Simulation summary

rhombohedral ordered ScIn0.5Ga0.5O3 in R3, rhombohedral, uniaxially strained by -3% along [0001], zero transverse strain | revPBE | calculated E_gap: 3.5 eV